compound & space group & observed & method & result \\
\hline
WRh$_2$Al$_3$ & #123 & - & PET-OMat-S (machine-learned potential) & formation energy -0.6 eV/atom \\
chalcopyrite AgInTe$_2$ & - & formation enthalpy = -123 kJ/mol & DFT-HSE06 & formation energy -0.4 eV/atom \\
Ir$_6$ZnAl$_5$ & #65 & - & DFT (LDA) & theoretical band gap 0.0 eV \\
MnNi$_5$Ga$_4$ & #123 & - & WC & magnetic moment 0.4 μB/atom \\